Computed values

1. bare (0001)-oriented cobalt surface, surface Co atom (bonded to 9 Co, and to Cl of the adsorbate; 0.1 Å above the adsorbate-free surface's top heavy atom; one of 6 alike) beside reacted MoCl5 (split into Cl4Mo (on Co) and Cl (on Co)), adsorption density 1.19 nm⁻²: r²SCAN ΔSCF on r²SCAN+rVV10 geometries (remark: its lab check passed, but had no case like this; other products may be lower; about the mean of a spin-split line) ΔBE(Co 2p3/2) vs. the substrate peak -0.20 eV, Co 2p3/2 BE shift from the substrate line (initial-state part only) -0.18 eV, Co 2p3/2 final-state shift vs. the substrate line -0.02 eV
2. clean CoSi$_2$(111) surface with Si–Co–Si trilayer termination, surface Co atom (bonded to 7 Si, and to S of the adsorbate; 0.7 Å below the adsorbate-free surface's top heavy atom) beside reacted COS (split into CO (on Co) and S (on Co and Si)), adsorption density 0.91 nm⁻²: RPBE ΔSCF on r²SCAN+rVV10 geometries (remark: its lab check passed, but had no case like this; other products may be lower) ΔBE(Co 2p3/2) vs. the substrate peak -0.24 eV